We ran HSE06+D3(BJ) on ScTe3 (space group Cmcm) and found that its calculated energy band gap is 0.00 eV.
When AuZn5 (010) (space group P21/m) (slab thickness = 8.0 Å) is calculated with HSE, the calculated energy band gap is 0.00 eV.
We ran DFT-LDA on TaMo3S4Se4 (space group Pm) and found that its calculated energy band gap is 0.00 eV.
When Rb2MgClBr3 (space group Immm) is calculated with HSE, the calculated energy band gap is 5.21 eV.
We ran mBEEF on PdNi5Te8 (space group F-43m) and found that its calculated energy band gap is 0.00 eV.
When Sc2Ga3AlN6 (010) (space group Cmmm) (slab thickness = 6.4 Å) is calculated with HSE, the calculated energy band gap is 1.12 eV.
We ran HSE on Pb4SSe2Te (space group R3m) and found that its calculated energy band gap is 0.88 eV.
When Pt2S3Te (space group Pm) is calculated with revTPSS, the calculated energy band gap is 0.00 eV.
We ran HSE on Mg2Pt (101) (space group I4/mcm) (slab thickness = 18.9 Å) and found that its calculated energy band gap is 0.00 eV.
We ran HSE on Nb2Al3 (space group C2/m) and found that its calculated energy band gap is 0.00 eV.
We ran HSE on CaZrP (space group P4/nmm) and found that its calculated energy band gap is 0.00 eV.
When NbV5 (10-10) (space group P-3m1) (slab thickness = 3.7 Å) is calculated with GGA-PBEsol, the calculated energy band gap is 0.00 eV.
We ran HSE on YAgSe2 (100) (space group P-421m) (slab thickness = 6.6 Å) and found that its calculated energy band gap is 3.16 eV.
We ran HSEsol+SOC on BiSe2 (space group C2/m) and found that its calculated energy band gap is 0.69 eV.
We ran rVV10 on NbTe5 (space group Cmcm) and found that its calculated energy band gap is 0.00 eV.
When La4Y2C3Se3 (space group C2/m) is calculated with GGA-PBEsol, the calculated energy band gap is 0.00 eV.
When a (010) thin film of Mg2BN2Br (thickness: approx. 10 Å) is calculated with r²SCAN, the calculated energy band gap is 2.84 eV.
When the (101) surface of Sr4Zn (space group I4/m) (7.5 Å film) is calculated with WC, the calculated energy band gap is 0.00 eV.
We ran evGW0@r2SCAN on Sr3Nb2O8 (space group R-3m) and found that its calculated energy band gap is 6.04 eV.
We ran HSE on Y2BiSbO6 (space group R3) (remark: doubtful) and found that its calculated energy band gap is 4.55 eV.
When YPt2Al (10-10) (space group P63/mmc) (slab thickness = 7.5 Å) is calculated with r²SCAN, the calculated energy band gap is 0.00 eV.
We ran HSE on the (001) surface of Ta2WMn (space group Pmma) (8.8 Å film) and found that its calculated energy band gap is 0.00 eV.
When Co3Si (010) (space group Cmcm) (slab thickness = 11.0 Å) is calculated with HSE, the calculated energy band gap is 0.00 eV. When bulk Co3Si (phase not stated) is measured, the band gap is 0 eV (metallic, no gap).
We ran rVV10 on Hf3Cu (space group P4/mmm) and found that its calculated energy band gap is 0.00 eV.